Computed values

Cs2BaSrTe2F2 (No. 99); r2SCAN (remark: doubtful: the cell and its end members may not have kept one structure); ΔH_mix relative to CsBaTeF (P4/nmm) and CsSrTeF (P4/nmm): 4.898 meV per atom